Calculated properties

Y2RhPd (space group P4/mmm), Li substituting for Pd, 1 in 8 by MACE-MPA-0 (machine-learned potential) => ΔE_sub 1.7 eV